Computed values

formula	space group	case	functional	result
ScNa2SbSe2S2	P2/m, #10	-	hybrid DFT (HSE06)	lattice parameter a 6.881 Å; lattice parameter b 3.934 Å; cell length c 7.172 Å; ρ_calc 3.930 g/cm³; average nearest-neighbour interatomic distance 2.738 Å; interaxial angle β in the conventional cell 108.9 deg
PtCdSr3O6	R-3c, #167	-	DFT-PBEsol	computed minimum direct energy gap 2.248 eV
Ti2Pt3Rh3	R-3m	-	DFT (LDA)	average DOS within approximately ±0.2 eV of the Fermi level 0.607 states/eV per atom
Cd3SnTe4	Pm-3m	+0.75% shear strain between [110] and [001]	rSCAN	average DOS within approximately ±0.2 eV of the Fermi level 0.176 states/eV per atom; strain energy per atom 0.108 meV atom⁻¹; shear stress component 0.159 GPa